First-principles data

[r2SCAN meta-GGA] MgGa2O4 in R3m: transverse speed of sound in a polycrystal = 4.116 km/s, elastic Debye temperature = 629.8 K
[PBEsol+D3(BJ)] In4AlP5 in Cm, -2.25% strain along [010], no Poisson relaxation: mean electron effective mass = 0.10 electron masses
[DFT (PBEsol)] Fe4CoNi3 in I4/mmm, uniaxially strained by +3% along [001]: volume = 11 Å³ per atom
[DFT (PBE)] half-Heusler LiZnAs in F-43m: bulk modulus = 54 GPa
[revPBE] GaTiO3 in Pm-3m: volume = 12 Å³ per atom
[DFT (PBEsol)] Cd2SeS in P-4m2, under biaxial strain of +1.5% in the (001) plane, other dimensions fixed: energy relative to the unstrained cell = 3.632 meV/atom, mean in-plane stress, positive in tension = 1.691 GPa
[DFT-LDA] SnMoS4 in Cm, +1.6% uniaxial strain along [010], other dimensions held: density of states within about 0.2 eV of the Fermi level = 0.314 states/eV per atom, energy relative to the unstrained cell = 2.210 meV/atom, uniaxial stress, positive in tension = 2.305 GPa
[r2SCAN+rVV10] WZrS2Te2 in P3m1: density of states at the Fermi level = 0.315 states/eV per atom
[GFN1-xTB (tight binding)] In2Ga4AlP7 in Imm2: bulk modulus = 71 GPa
[DFT-LDA] GeBi4Te7 in P-3m1, +2.25% shear strain between [11-20] and [1-100]: mean electron effective mass = 0.11 electron masses [experiment: GeBi4Te7 (P-3m1): electron mass = 0.27 m_e (298 K, conductivity mass, strongly degenerate n-type, plasma-edge reflectivity)]
[SCAN] PdAgAl4 in P4/mmm: density of states within about 0.2 eV of the Fermi level = 0.313 states/eV per atom
[DFT (PBEsol)] InSbNi2O6 in R3, biaxially strained by -2% in the (0001) plane: strain normal to the (0001) plane = 2.337 %